Within HSE06 hybrid DFT, SnB2VO6 (space group #148) (-0.8% uniaxial strain along [0001]) is found to have a net spin moment of 0.10 μB/atom. CuCr5Se8 (space group F-43m) (+1.2% biaxial strain in the (001) plane) was studied in WC, where its net spin moment equals 1.07 μB/atom. CoPt6Sn (space group P4/mmm) (+2% biaxial strain in the (001) plane, other dimensions held) was studied in r2SCAN meta-GGA, where its net spin moment equals 0.48 μB/atom. Within vdW-DF2, Co3Al (space group #221) (spins 120° order) is found to have a net spin moment of 0.00 μB/atom. Within MS0, Fe4USi4 (space group #87) (remark: not the ground state) is found to have a net spin moment of 0.22 μB/atom. Within DFT (PBEsol), AlCr4CuSe8 (space group #216) (+2% uniaxial strain along [110], other dimensions held) is found to have a net spin moment of 0.85 μB/atom. Within HSE06 hybrid DFT, SnCoIrSc (space group #216) is found to have a net spin moment of 0.27 μB/atom. GdZn2 (space group #227) (+2% uniaxial strain along [110], other dimensions held) was studied in DFT (PBEsol), where its net spin moment equals 0.00 μB/atom. Mn3FePd4 (space group P2/m) was studied in DFT (PBEsol), where its net spin moment equals 2.02 μB/atom. CoRh2As (space group #139) was studied in WC, where its net spin moment equals 0.51 μB/atom. Within MS2, TaCo (space group Pm-3m) (remark: not the ground state) is found to have a net spin moment of 0.90 μB/atom. Within DFT (PBEsol), UCo5Si3 (space group P4/mmm) (remark: doubtful) is found to have a net spin moment of 0.60 μB/atom.